Computed values

We ran DFT (r2SCAN) on a Zn atom (bonded to 5 O; 2.25 Å from the defect) at interstitial H (charge +1; as a hydroxyl; nearest metals Zn at 2.2 Å, Ga at 2.3 Å, In at 2.4 Å, In at 2.6 Å and Zn at 2.7 Å) in a-InGaZnO4 (remark: such values missed their lab check; a learned potential made the glass; the sign means little, as η is near 1) and found that its ⁶⁷Zn quadrupolar coupling constant C_Q is 21.4 MHz and its asymmetry ηQ of the quadrupole coupling tensor is 0.93.